Calculated properties

LAK on r2SCAN geometries predicts that a hydroxyl's O at interstitial H (charge +1) in amorphous In-Zn oxide (In:Zn = 2:1) (remark: such values missed their lab check; a learned potential made the glass; some sites aren't minima in HSE06; some sites include a lasting rearrangement of the glass) has a site-averaged ¹⁷O quadrupolar coupling magnitude abs(C_Q) over 10 sites bonded to 3 In of 5.73 MHz, a 3-site mean of the magnitude of C_Q = eQV_zz/h for O-17 bound to 1 In and 1 Zn of 6.16 MHz and a 4-site mean of the magnitude of C_Q = eQV_zz/h for O-17 bound to 1 In and 2 Zn of 5.31 MHz.